BaZnOTe (P3m1)
functional: r²SCAN+rVV10
theoretical minimum vertical gap between the valence and conduction bands: 2.46 eV
theoretical electronic band gap E_g with SOC included: 2.21 eV

IrF5 (C2/c)
functional: HSE06
theoretical minimum vertical gap between the valence and conduction bands: 1.81 eV